{"formula": "Al₂GaAs₂Sb", "sg": "P1, no. 1", "xc": "TASK", "theoretical maximum gap around the Fermi energy [eV]": 0.966, "theoretical highest occupied to lowest unoccupied eigenvalue gap [eV]": 0.966}
{"formula": "ScV4Ru5", "sg": "P4/mmm", "xc": "PBEsol", "density of states within about 0.2 eV of the Fermi energy [states/eV per atom]": 1.167, "shear modulus (VRH average) [GPa]": 95.22, "E_Hill [GPa]": 252.2, "elastic stiffness constant C11 [GPa]": 373.8, "elastic stiffness constant C12 [GPa]": 169.7, "elastic stiffness constant C13 [GPa]": 183.7}